Simulation summary

crystal, symmetry, theory, result
NbGa2, Cmmm, r2SCAN, E_form -0.33 eV atom⁻¹
SrPb2Cl6, P-62m, HSE06, calculated Eg^dir 4.23 eV
Ta4PtB4, Immm, PBE, net magnetic moment μ 0.00 μB/atom
Be9B2C4, No. 160, r²SCAN+rVV10, volume 6.7 A^3/atom